Simulation summary

Zr8Cu (space group I4/mmm), (100) surface, 18.9 Å film / vdW-DF3-opt1 (remark: doubtful: it includes the strain energy of another functional's geometry) / surface energy σ: 1.95 J m⁻²
AlGa2Co3 (space group P4/mmm), neutral nitrogen interstitial defect (N_i), 24-atom cell / BEEF-vdW / density of electronic states g(E) within roughly 0.4 eV on either side of the Fermi level: 0.511 states/eV per atom / spin polarization P close to the Fermi level: 14.96 % / net spin magnetic moment per cell: 4.393 Bohr magnetons / largest on-site spin moment: 0.652 Bohr magnetons
Mn4VHf (space group F-43m), zirconium atom occupying a hafnium lattice site (Zr_Hf), 1 in 4 / TM (remark: doubtful: it includes the strain energy of another functional's geometry) / substitutional energy: 0.31 eV
MnCO3 (space group P2/c), neutral missing manganese atom (v_Mn), 40-atom cell / r2SCAN+rVV10 (remark: not the ground state) / calculated maximum bandgap in the neighbourhood of the Fermi energy: 2.229 eV / calculated ε(lowest unoccupied) − ε(highest occupied): 0.043 eV
Rb2AgPS4 (space group P-1), (001) surface, 10.1 Å film / r2SCAN+D4+SOC (remark: doubtful: it includes the strain energy of another functional's geometry) / surface energy σ: 0.21 J m⁻²
(101)-oriented Ir5Ru4V4 surface (space group I4/m), 10.5 Å film / PBEsol / vacuum work function: 4.67 eV
SnTi4SiN2 (space group P-6m2), boron atom occupying a nitrogen lattice site (B_N), 1 in 8 / r2SCAN / a-axis lattice constant: 3.069 Å / lattice parameter c: 13.19 Å / average of the 6 shortest interatomic distances from the doping site: 2.151 Å / ΔV/V (per-atom volumes): 1.279 %
La3RhPt2Sn3 (space group P-62m) / PET-MAD-S 1.6 (machine-learned potential) (remark: without LO-TO splitting) / top zone-centre optical mode: 183 1/cm
GaNbTiC (space group P-6m2) / PBEsol / density of electronic states g(E) within roughly 0.4 eV on either side of the Fermi level: 0.323 states/eV per atom / shear modulus (VRH average): 114.2 GPa / Young's modulus (Voigt–Reuss–Hill average): 281.4 GPa / elastic stiffness c11: 323.3 GPa / elastic stiffness c12: 107.2 GPa / elastic stiffness c13: 106.8 GPa
(10-10)-oriented SnAuGd surface (space group P63mc), 12.1 Å film / MACE-MPA-0 (machine-learned potential) / surface energy σ: 1.09 J m⁻²
(100)-oriented Ga4Ti2La surface (space group I4/mmm), 13.7 Å film / r2SCAN+SOC / density of electronic states g(E) within roughly 0.2 eV on either side of the Fermi level: 0.937 states/eV per atom
VS2N3Cl2 (space group P-1), neutral missing nitrogen atom (Va_N) (next to 2 S), 32-atom cell / DSH / calculated maximum bandgap in the neighbourhood of the Fermi energy: 2.268 eV / calculated ε(lowest unoccupied) − ε(highest occupied): 2.268 eV / net spin magnetic moment per cell: 1 Bohr magnetons / largest on-site spin moment: 1.292 Bohr magnetons